DFT results

* Cu1 Ga3 Tm1 (space group No. 107): r2SCAN formation energy from the elements -0.50 eV per atom
* La2Th4Tc9Os3 (space group R-3m): PBE formation energy from the elements -0.10 eV per atom
* brannerite-type ZnV₂O₆ (space group No. 12): r2SCAN+rVV10 formation energy from the elements -2.37 eV per atom
* NbCu2Si2 (space group I4/mmm): r2SCAN formation energy from the elements -0.17 eV per atom